| compound | space group | system | functional | remark | result |
|---|---|---|---|---|---|
| amorphous 3:2:1 indium-gallium-zinc oxide | - | Ga atom (bonded to 4 O; 3.81 Å from the defect) at an O vacancy (charge 0; the missing O was bonded to 2 In, 1 Ga and 1 Zn; nearest metals Zn at 1.5 Å, Ga at 1.7 Å, In at 2.2 Å, In at 2.7 Å and In at 3.2 Å) | HSE06 on r²SCAN geometries | such values missed their lab check; a learned potential made the glass; the sign means little, as η is near 1 | quadrupole coupling C_Q of ⁷¹Ga -17.4 MHz |
| polar orthorhombic (Pca21) Hf0.5Zr0.5O2 with Ga on 6.25% of the cation sites and P on 6.25% of the cation sites | - | stress-free, one quasi-random Hf14Zr14Ga2P2O64 cell | HSE06 on r²SCAN+rVV10 geometries | not checked against measurements | calculated band gap (counting any defect levels) 5.45 eV |
| 4H-SiC | P63mc | B on C's site next to Cl on C's site, 4H polytype, charge +2, on the C site with 4 Si at 1.88 to 1.90 Å and the C site with 4 Si at 1.89 Å, atom: B with 4 Si at 1.85 to 1.94 Å, part of the defect | DFT (r2SCAN) | - | Bader charge of B (ground state) -2.60 e |
| amorphous oxide of In and Zn in the atomic ratio 1:5 | - | Zn atom (bonded to 5 O; 2.72 Å from the defect) at interstitial H (charge -1; as H on metal; nearest metals Zn at 1.7 Å, In at 1.9 Å, Zn at 2.7 Å, Zn at 2.8 Å and Zn at 3.0 Å) | DFT (r2SCAN) | such values missed their lab check; a learned potential made the glass; usually not the lowest form at this charge; includes a lasting rearrangement of the glass | quadrupole coupling C_Q of ⁶⁷Zn 15.8 MHz; field-gradient asymmetry η 0.29 |
| clean GaN(10-10) surface | - | neutral As atom on N's site, periodic surface cell, 1.32 nm² | ωB97M-V//r²SCAN+rVV10 | r2SCAN+rVV10 missed its lab check | segregation energy from the sixth atomic layer to the top atomic layer (negative if favourable) -3.15 eV; segregation energy from the sixth atomic layer to the second atomic layer (negative if favourable) -0.82 eV; segregation energy from the sixth atomic layer to the third atomic layer (negative if favourable) -0.38 eV; segregation energy from the sixth atomic layer to the fourth atomic layer (negative if favourable) -0.07 eV |
| hydroxylated α-cristobalite SiO2(101) (single silanols, 4.9 OH/nm²) | - | band of the Si-O stretch of O bonded to Hf and Si (mixed with the Hf-O stretch of O bonded to Hf and Si; one mode per cell) at the reacting site before the step O-HfCl3* + glycol → O-HfCl2(OCH2CH2OH)* + HCl (earlier: HfCl4 binds at O-H and loses Cl as HCl), supercell cross-section 1.6 nm² | DFT-PBEsol | such values missed their lab check in r2SCAN+rVV10 | harmonic wavenumber 1010 cm-1 |
| transition state of the gas-phase silylation Ir(acac)3 + SiH4 → Ir(SiH3)(acac)2 + Hacac | - | singlet path; Hacac: acetylacetone (enol), acac: acetylacetonate | ωB97X-D3(BJ) | - | magnitude of the imaginary frequency 790 cm-1; Ir-H distance (additional bond between the two reactants) 1.73 Å; Ir-H Mayer bond order (additional bond between the two reactants) 0.41; total Hirshfeld charge on the first reactant's atoms 0.02 e |
| amorphous 1:1:4 indium-gallium-zinc oxide | - | Zn atom (neighbours O at 1.96, 2.04, 2.04 and 2.50 Å; H at 1.68 Å; nearest metal Zn at 2.94 Å; 1.68 Å from the defect) at an O vacancy holding two H (charge 0; as two H on metals; the missing O was bonded to 2 In and 2 Zn; nearest metals In at 2.0 Å, Zn at 2.1 Å, Zn at 2.2 Å, In at 2.9 Å and Ga at 3.1 Å) | r²SCAN ΔSCF | not checked against measurements; a learned potential made the glass | core-level Zn 2p binding-energy shift (relative to its element's mean in the defect-free film) 0.32 eV |
| clean Mo(110) + 1.2 N/nm² | - | recoil ejection of N from the surface, outermost N atom with 4 N-Mo bonds to the surface, 6.955 eV recoil along the outward surface normal, 0.84 nm² cell, 0 K, single trajectory | r²SCAN molecular dynamics | - | greatest force pulling the N back 5.89 eV/Å; rise of the N at the greatest force 0.80 Å; angle of its flight from the normal (as the N comes clear) 0 degrees; kinetic energy of its lateral motion (as the N comes clear) 0.00 eV; kinetic energy of the slab (as the N comes clear) 0.11 eV; largest displacement in the slab (as the N comes clear) 0.16 Å |
| Si2H6 coadsorbed with a pre-existing Cp adlayer (1.9 per nm²) on Co/Si-terminated CoSi(100) | - | cell cross-section 1.56 nm^2 | RPBE//rev-vdW-DF2 | the same calculation in rev-vdW-DF2 missed its lab check on clean surfaces; it may split as it lands | adsorption energy (negative if bound) -1.20 eV |
| GaN:Zr (P63mc, [Zr] = 2.7×10²¹ cm⁻³, 6.25% of Ga sites) | - | periodic dopants in charge state q = 0, undoped lattice parameters from r2SCAN, w/o SOC | DFT (r2SCAN) | not checked against measurements; dopant states pin the Fermi level, so the carrier count is an estimate | mean energy of the second-lowest minority-spin Zr d level in the conduction band (above the valence band edge) 4.67 eV; bottom of the second-lowest minority-spin Zr d level in the conduction band (above the valence band edge) 4.09 eV; top of the second-lowest minority-spin Zr d level in the conduction band (above the valence band edge) 5.57 eV; filling of the second-lowest minority-spin Zr d level in the conduction band 0.0 %; share on Zr of the second-lowest minority-spin Zr d level in the conduction band 49 % |
| hexagonal La2O3 | - | Ge(La)-Ge(La) complex, charge 0, atom: O with 2 Ge at 1.82 to 2.07 Å and 2 La at 2.63 Å, 1.8 Å from the defect | PBEsol ΔSCF on r²SCAN geometries | such values missed their lab check | core-level O 1s binding-energy shift (relative to the same site in the perfect crystal) 1.16 eV; core-level O 1s binding-energy shift (relative to the mean over O's sites in the perfect crystal) 1.29 eV |
| alpha-Al2O3 | - | La(Al)-C(O) complex, charge +1, spin 1/2, about C1 symmetry, nucleus: O with 3 Al at 1.82 to 2.14 Å, 2.35 Å from the atom with the most spin | PBEsol on HSE06 geometries | this charge is never the stable one | isotropic ¹⁷O hyperfine coupling a -78.8 MHz; axial ¹⁷O hyperfine coupling b (A∥ = a + 2b) -22.2 MHz; quadrupole coupling eQVzz/h of ¹⁷O 2.39 MHz; net spin on the atom (in its Voronoi cell) 0.141 electrons |
| defect complex of C_O and H near the interface of amorphous Al2O3 on amorphous InGaZnO4 | - | z = 0.1 Å into amorphous InGaZnO4, with z = 0 at interface 2 | hybrid DFT (HSE06) | one site in one model; includes a wider rearrangement of the stack; an unsure charge correction; its depth differs with its charge; the passivant doesn't stay bonded at the defect; not checked against measurements | binding energy (positive if bound) relative to a free H atom (Fermi level at the VBM of amorphous InGaZnO4) 5.19 eV; binding energy (positive if bound) relative to a free H atom (Fermi level at mid-gap of amorphous InGaZnO4) 3.88 eV |
| HCHO* → CH2* + O* on Cp-precovered Ru(0001) (1.9 Cp/nm²) | - | cell cross-section 1.59 nm^2 | RPBE//rev-vdW-DF2 | - | activation barrier from the adsorbed reactant 0.85 eV; reverse activation barrier from the separately adsorbed products 1.72 eV |
| gaseous CH3CF3 | - | name: 1,1,1-trifluoroethane | G0W0@ωB97X-D3(BJ)//ωB97X-D3(BJ) | - | binding energy of occupied level 1 (counted from the highest, with levels of like energy grouped) 14.1 eV; binding energy of occupied level 2 (counted from the highest, with levels of like energy grouped) 15.1 eV; binding energy of occupied level 3 (counted from the highest, with levels of like energy grouped) 15.2 eV; binding energy of occupied level 4 (counted from the highest, with levels of like energy grouped) 16.1 eV; binding energy of occupied level 5 (counted from the highest, with levels of like energy grouped) 16.9 eV; binding energy of occupied level 6 (counted from the highest, with levels of like energy grouped) 19.0 eV |